With PET-OMat-S (machine-learned potential), we obtain for the (001) facet of F$_{8}$NiY$_{2}$ (No. 12) (8.6 Å film) a surface energy of 0.58 J/m2.